DFT results

Task: estimate the HSE result for AgYF$_4$ (space group P4/mmm).
Answer: theoretical smallest direct gap 4.793 eV and median energy of the optical transitions 14.11 eV

Task: estimate the revM11 result for Ba$_3$SrPd$_4$Te$_4$ (space group C2) ((010) in-plane biaxial strain of -0.75%).
Answer: theoretical smallest direct gap 5.264 eV

Task: estimate the HSE result for MgCd$_3$Te$_4$ (space group I$\bar{4}$2m) ((110) in-plane biaxial strain of -1.5%).
Answer: theoretical smallest direct gap 1.920 eV, hole mass (harmonic mean over directions) 0.291 m_e, energy relative to the unstrained cell 3.445 meV/atom and mean in-plane stress, positive in tension -0.971 GPa

Task: estimate the DD-r2SCANH result for C8H6I4 (space group P-1) (at 4.5 GPa).
Answer: theoretical smallest direct gap 3.708 eV